According to r2SCAN+rVV10, monoclinic ScLa2Na3Se6 [#12] has a hole mass (at 5° from the normal to the ab plane) of 1.0 m_e, a hole mass (along b) of 1.6 m_e and a hole mass (at 5° from a) of 1.7 m_e.

At the r2SCAN+rVV10 level, monoclinic C10H14F3NO3S [#4] shows a hole mass (along b) of 1.8 m_e and a hole mass (at 4° from the normal to the ab plane) of 22 m_e.